Computed values

r2SCAN+D4 run on KNaCa2I2Br4 (Amm2, #38) (remark: doubtful) finished: electron effective mass = 0.40 mₑ
r2SCAN meta-GGA run on MgHgSi2P4 (I-4, #82) finished: theoretical E_g (direct) = 1.841 eV
DD-RSH-CAM run on BaCF (C2/m, #12), -1.2% biaxial strain in the (001) plane finished: theoretical E_gap = 6.68 eV
DFT-LDA run on Ge7C (Amm2, #38) (remark: without LO-TO splitting) finished: highest-frequency Γ mode without LO–TO splitting = 541 cm^-1
AK13 run on SrTlO6I (P312, #149) finished: average electronic part of the relative permittivity = 3.326, static refractive index n(0) averaged over directions = 1.824
r2SCAN meta-GGA run on Nb2Mo3 (R-3m), at 6 GPa finished: DOS near E_F (about ±0.2 eV) = 0.534 states/eV per atom
OFR2 run on Hf3TaO (hafnium tantalum oxide) (Pm-3m, #221), +3% uniaxial strain along [110] finished: cell volume per atom = 17.3 A^3/atom
AM05 run on V-Ir-Ga compound VIrGa (I4mm, #107) finished: ρλ figure of merit for basal-plane transport = 13.70 10⁻¹⁶ Ω m², out-of-plane (c-axis) ρλ product = 7.641 10⁻¹⁶ Ω m²